[r2SCAN+rVV10] amorphous Al2O3 with 7.2 OH per nm², C atom (bonded to 2 H, C and Si) of intact adsorbed (3-aminopropyl)triethoxysilane, coverage 0.45 per nm² (remark: one small patch, and a learned potential made the glass; the surface is metastable, as it has a lower form): bond distance R(C–H) = 1.10 angstrom, bonded C–C distance = 1.54 angstrom, bond distance R(C–Si) = 1.86 angstrom, perpendicular height above the outermost heavy atom of the adsorbate-free substrate = 0.6 angstrom
[r2SCAN+rVV10] β-Si3N4(0001) with 6.0 OH and 6.0 NH per nm², C atom (in C12H33N4Zr; bonded to 3 H and N; C-N 1.44 Å; one of 3 alike) of reacted Zr(NEtMe)4 (turned into C12H33N4Zr (with H from the slab, on O)), coverage 0.67 per nm² (remark: the surface is metastable, as it has a lower form; other products may be lower): bond distance R(C–H) = 1.10 angstrom, perpendicular height above the outermost heavy atom of the adsorbate-free substrate = 1.4 angstrom
[r2SCAN+rVV10] hydroxyl-covered monoclinic HfO2(-111) with OH densities of 2.3 nm⁻² (terminal) and 2.3 nm⁻² (bridging), C atom (bonded to H, 2 C and Hf; one of 10 alike) of intact adsorbed HfCp2Cl2, coverage 0.76 per nm²: bond distance R(C–H) = 1.08 angstrom, shortest C-C bond distance = 1.41 angstrom, longest C–C bond length = 1.42 angstrom, bond distance R(C–Hf) = 2.52 angstrom, perpendicular height above the outermost heavy atom of the adsorbate-free substrate = 3.1 angstrom